DFT results

At the DFT-r2SCAN level, Ta3Cr8In (P3m1) shows an interband ε2 (3 eV) of 24 and an interband ε2 (5 eV) of 11. At the DFT-r2SCAN level, Ni2CoSb (P4/mmm) shows an interband ε2 (0.5 eV) of 20, an interband ε2 (0.75 eV) of 32, an interband ε2 (1 eV) of 37, an interband ε2 (1.25 eV) of 29, an interband ε2 (1.5 eV) of 26 and an interband ε2 (2 eV) of 21. At the DFT-r2SCAN level, SrLaRh4 (F-43m) shows an interband ε2 (3 eV) of 15 and an interband ε2 (5 eV) of 7.8. At the DFT-r2SCAN level, Sc4ZrPt5 (P4/mmm) shows an interband ε2 (0.5 eV) of 37, an interband ε2 (0.75 eV) of 15, an interband ε2 (1 eV) of 11, an interband ε2 (1.25 eV) of 13, an interband ε2 (1.5 eV) of 9.7 and an interband ε2 (2 eV) of 7.4. According to DFT-r2SCAN, La3Cu4Ge2 (C2/m) has an interband ε2 (3 eV) of 11 and an interband ε2 (5 eV) of 8.2. At the DFT-r2SCAN level, SrPt2CuSi2 (P-3m1) shows an interband ε2 (0.5 eV) of 35, an interband ε2 (0.75 eV) of 10, an interband ε2 (1 eV) of 11, an interband ε2 (1.25 eV) of 8.9, an interband ε2 (1.5 eV) of 8.1 and an interband ε2 (2 eV) of 7.1. At the DFT-r2SCAN level, LuOsB4 (Pbam) shows an interband ε2 (3 eV) of 13 and an interband ε2 (5 eV) of 12. According to DFT-r2SCAN, Mg3Ti2Al18 (Fd-3m) has an interband ε2 (0.5 eV) of 139, an interband ε2 (0.75 eV) of 91, an interband ε2 (1 eV) of 96, an interband ε2 (1.25 eV) of 73, an interband ε2 (1.5 eV) of 53 and an interband ε2 (2 eV) of 33. At the DFT-r2SCAN level, Ba2In2Sn (C2/m) shows an interband ε2 (0.5 eV) of 18, an interband ε2 (0.75 eV) of 16, an interband ε2 (1 eV) of 24, an interband ε2 (1.25 eV) of 17, an interband ε2 (1.5 eV) of 17 and an interband ε2 (2 eV) of 14. At the DFT-r2SCAN level, RhCu5Au6 (Immm) shows an interband ε2 (0.5 eV) of 83, an interband ε2 (0.75 eV) of 38, an interband ε2 (1 eV) of 36, an interband ε2 (1.25 eV) of 34, an interband ε2 (1.5 eV) of 23 and an interband ε2 (2 eV) of 15. According to DFT-r2SCAN, HfCu8Au3 (R3m) has an interband ε2 (3 eV) of 12 and an interband ε2 (5 eV) of 5.6. According to DFT-r2SCAN, ScPd9Ag2 (P4/mmm) has an interband ε2 (3 eV) of 11 and an interband ε2 (5 eV) of 5.7. At the DFT-r2SCAN level, PdBe4Al (F-43m) shows an interband ε2 (3 eV) of 17 and an interband ε2 (5 eV) of 10. According to r²SCAN+rVV10, Co3RhTe8 (C2/m) has an interband ε2 (0.5 eV) of 32, an interband ε2 (0.75 eV) of 25, an interband ε2 (1 eV) of 27, an interband ε2 (1.25 eV) of 23, an interband ε2 (1.5 eV) of 17 and an interband ε2 (2 eV) of 21. According to DFT-r2SCAN, La6Zn2Al (Immm) has an interband ε2 (3 eV) of 7.8 and an interband ε2 (5 eV) of 4.6. According to DFT-r2SCAN, NbRuRhSn (I-4m2) has an interband ε2 (3 eV) of 27 and an interband ε2 (5 eV) of 11. According to DFT-r2SCAN, Au10Zn6Ga (P-31m) has an interband ε2 (3 eV) of 7.4 and an interband ε2 (5 eV) of 4.0. At the DFT-r2SCAN level, Ho2Ni3B6 (Cmmm) shows an interband ε2 (0.5 eV) of 49, an interband ε2 (0.75 eV) of 36, an interband ε2 (1 eV) of 35, an interband ε2 (1.25 eV) of 35, an interband ε2 (1.5 eV) of 30 and an interband ε2 (2 eV) of 17. At the DFT-r2SCAN level, MgPtAu (Cm) shows an interband ε2 (0.5 eV) of 22, an interband ε2 (0.75 eV) of 21, an interband ε2 (1 eV) of 26, an interband ε2 (1.25 eV) of 26, an interband ε2 (1.5 eV) of 23 and an interband ε2 (2 eV) of 16. According to DFT-r2SCAN, Sc4Pd3 (R-3m) has an interband ε2 (0.5 eV) of 67, an interband ε2 (0.75 eV) of 61, an interband ε2 (1 eV) of 35, an interband ε2 (1.25 eV) of 20, an interband ε2 (1.5 eV) of 13 and an interband ε2 (2 eV) of 11. At the DFT-r2SCAN level, Ca2LaIr2 (Immm) shows an interband ε2 (0.5 eV) of 31, an interband ε2 (0.75 eV) of 15, an interband ε2 (1 eV) of 29, an interband ε2 (1.25 eV) of 25, an interband ε2 (1.5 eV) of 17 and an interband ε2 (2 eV) of 18. At the DFT-r2SCAN level, MgTaRhIr (F-43m) shows an interband ε2 (0.5 eV) of 46, an interband ε2 (0.75 eV) of 49, an interband ε2 (1 eV) of 20, an interband ε2 (1.25 eV) of 12, an interband ε2 (1.5 eV) of 15 and an interband ε2 (2 eV) of 19. According to DFT-r2SCAN, YAuGa6 (P4/mmm) has an interband ε2 (0.5 eV) of 149, an interband ε2 (0.75 eV) of 86, an interband ε2 (1 eV) of 45, an interband ε2 (1.25 eV) of 32, an interband ε2 (1.5 eV) of 30 and an interband ε2 (2 eV) of 27. According to DFT-r2SCAN, Zr5FeRh2 (Pbam) has an interband ε2 (3 eV) of 20 and an interband ε2 (5 eV) of 10. At the DFT-r2SCAN level, Zr2Ti3Ir (P63/mmc) shows an interband ε2 (0.5 eV) of 94, an interband ε2 (0.75 eV) of 70, an interband ε2 (1 eV) of 56, an interband ε2 (1.25 eV) of 46, an interband ε2 (1.5 eV) of 37 and an interband ε2 (2 eV) of 20. According to DFT-r2SCAN, Hf3C2P (P63/mmc) has an interband ε2 (0.5 eV) of 8.7, an interband ε2 (0.75 eV) of 6.2, an interband ε2 (1 eV) of 6.1, an interband ε2 (1.25 eV) of 8.0, an interband ε2 (1.5 eV) of 14 and an interband ε2 (2 eV) of 19. At the DFT-r2SCAN level, SrMgIn3 (I-4m2) shows an interband ε2 (0.5 eV) of 15, an interband ε2 (0.75 eV) of 18, an interband ε2 (1 eV) of 24, an interband ε2 (1.25 eV) of 26, an interband ε2 (1.5 eV) of 26 and an interband ε2 (2 eV) of 29. At the DFT-r2SCAN level, SrPd4Ge12 (Im-3) shows an interband ε2 (3 eV) of 15 and an interband ε2 (5 eV) of 6.3. According to DFT-r2SCAN, Ca2MgAg (Amm2) has an interband ε2 (0.5 eV) of 82, an interband ε2 (0.75 eV) of 41, an interband ε2 (1 eV) of 25, an interband ε2 (1.25 eV) of 14, an interband ε2 (1.5 eV) of 9.3 and an interband ε2 (2 eV) of 4.7. At the DFT-r2SCAN level, SrNi5P3 (Cmcm) shows an interband ε2 (0.5 eV) of 61, an interband ε2 (0.75 eV) of 36, an interband ε2 (1 eV) of 31, an interband ε2 (1.25 eV) of 27, an interband ε2 (1.5 eV) of 24 and an interband ε2 (2 eV) of 18. At the DFT-r2SCAN level, VCo3 (Pm-3m) shows an interband ε2 (3 eV) of 33 and an interband ε2 (5 eV) of 5.9. At the DFT-r2SCAN level, HfZr2O (Pnna) shows an interband ε2 (0.5 eV) of 29, an interband ε2 (0.75 eV) of 25, an interband ε2 (1 eV) of 28, an interband ε2 (1.25 eV) of 28, an interband ε2 (1.5 eV) of 25 and an interband ε2 (2 eV) of 20.